DFT (r2SCAN) predicts that B diffusion along the Σ13 (431)[-111] symmetric tilt grain boundary in bcc Mo (remark: this method missed its lab check) has a B interstitial migration barrier along [-111] of 0.85 eV and a B interstitial migration barrier along [2-57] of 2.70 eV.
RPBE predicts that interphase-boundary diffusion of B along coincidence-matched Rh(111)/O-terminated α-quartz SiO2(0001) (13:4 surface unit cells, twist angle 13.9°, in-plane strain in SiO2 of -1.5% and -1.5%) (remark: the same calculation in r2SCAN missed its lab check; an idealized interface; metastable, as the host can rebuild around the defect; a path might leave an antisite behind; some host atoms leave their sites in the lowest form) has a B interstitial migration barrier along [-101] of 1.39 eV and a B interstitial migration barrier along [1-21] of 1.39 eV.
RPBE predicts that boron diffusion along the (10-11)[1-210] symmetric tilt grain boundary in hexagonal close-packed ruthenium (remark: the same calculation in r2SCAN missed its lab check) has a B interstitial migration barrier along [1-210] of 1.07 eV and a B interstitial migration barrier along [10-1-2] of 1.98 eV.